According to DD-PBE0 + transition-state theory with r2SCAN prefactors, oxygen vacancy (V_O) in low-density amorphous InGaZnO4 (ρ = 4.75 g/cm³) (168-atom sample no. 3) (remark: a learned potential made the glass; not checked against measurements) has a log₁₀(D / cm² s⁻¹) at 100 °C for E_F = E_CBM, including trapping at q = 0 of -43.7, a log₁₀(D / cm² s⁻¹) at 200 °C for E_F = E_CBM, including trapping at q = 0 of -34.5, a log₁₀(D / cm² s⁻¹) at 300 °C for E_F = E_CBM, including trapping at q = 0 of -28.5 and a log₁₀(D / cm² s⁻¹) at 400 °C for E_F = E_CBM, including trapping at q = 0 of -24.2.